First-principles data

the reaction Ru(acac)2(CO)2* + O* → Ru(acac)(CO)2* + CH3C(O)2CHC(CH3)O* on Ru(0001) precovered with 5.0 O per nm², 1.59 nm² cell, acac: acetylacetonate | optB88-vdW//rev-vdW-DF2 (remark: the same calculation in rev-vdW-DF2 missed its lab check on clean surfaces' barriers; a lower path, on which other bonds change too, may exist; only an estimate, as no saddle converged) | activation energy relative to the separately adsorbed reactants 1.18 eV
monoclinic hafnium oxide, complex formed by a substitutional In impurity at the Hf site and a substitutional Nb impurity at the Hf site, charge +1, spin 1/2, about C1 symmetry, nucleus: Hf with 7 O at 2.04 to 2.23 Å, 2.23 Å from the atom with the most spin | PBEsol on HSE06 geometries (remark: the isotropic part lacks core polarization) | Hf-177 isotropic HFCC -11.2 MHz | ¹⁷⁷Hf anisotropic hyperfine parameter b (A∥ = a + 2b) -0.39 MHz
beta-silicon nitride [P6_3/m], complex formed by a substitutional P impurity at the Si site and a substitutional Ti impurity at the Si site, charge -2, spin 1/2, about C1 symmetry, nucleus: Si with 4 N at 1.69 to 1.76 Å, 3.02 Å from the atom with the most spin | HSE06 (remark: the isotropic part lacks core polarization) | eigenvalue of A(²⁹Si) closest to zero -14.6 MHz | ²⁹Si A-tensor principal component of second-largest magnitude -15.6 MHz | largest-magnitude principal value of the ²⁹Si hyperfine tensor -17.2 MHz
first intermediate in the aqueous cleavage of the Si-O bond of Si(OH)3-OB(OH)3⁻ (a cluster model of borosilicate glass) by two HF, 3 further explicit waters, etchant at 1 mol/L, its parts already together, associative path; at this point: adduct | B3LYP-D4/C-PCM | Si(central)–O(leaving) bond length 1.643 Å | internuclear separation R(Si–F) of the new bond 1.869 Å | angle between the newly formed bond and the leaving-group bond 90 deg